Calculated properties

When tetragonal Bi2 Ge1 La7 N2 (No. 139) is calculated with r2SCAN+rVV10, the interband ε2 (3 eV) is 11 and the interband ε2 (5 eV) is 8.6.

We ran r2SCAN+rVV10 shifted to the HSE06 gap on rhombohedral Cd1 In1 Sb1 Te1 (No. 160) and found that its refractive index at long wavelengths is 3.20, its electronic permittivity is 10.2, its refractive index at 589 nm is 3.62, its birefringence at long wavelengths is 0.105, its birefringence at 589 nm is 0.188 and its onset of direct absorption at 1 per μm is 0.90 eV.